## VO2F (space group Imma)
hybrid DFT (HSE06) results
density: 3.458 g/cm^3
mean nearest-neighbor separation: 1.812 angstrom
unit-cell parameter a: 5.244 angstrom
lattice parameter b: 7.070 angstrom
lattice constant c: 5.281 angstrom
avg. NN distance at the V site (6 neighbors): 1.835 angstrom

## SrMg2PtCd (space group I4mm)
DFT (r2SCAN) results
density: 6.035 g/cm^3
mean nearest-neighbor separation: 2.833 angstrom
unit-cell parameter a: 4.383 angstrom
lattice constant c: 12.71 angstrom
avg. NN distance at the Cd site (5 neighbors): 2.951 angstrom